HSE06 (partly with r2SCAN force constants) + T-matrix and Boltzmann transport predicts that Sn on Si's site in 4H-SiC [P63mc] (4H polytype, hexagonal (h) Si site, neutral, 1e20 defects/cm³) (remark: the same calculation in r2SCAN missed its lab check; from a small supercell, whose images affect the defect strongly) has an average phonon-defect scattering rate at 2 THz due to force-constant changes only of 0.016 ns⁻¹, an average phonon-defect scattering rate at 3 THz due to force-constant changes only of 0.10 ns⁻¹, an average phonon-defect scattering rate at 4 THz due to force-constant changes only of 0.43 ns⁻¹, an average phonon-defect scattering rate at 6 THz due to force-constant changes only of 5.0 ns⁻¹, an average phonon-defect scattering rate at 8 THz due to force-constant changes only of 46 ns⁻¹ and an average phonon-defect scattering rate at 12 THz due to force-constant changes only of 23 ns⁻¹.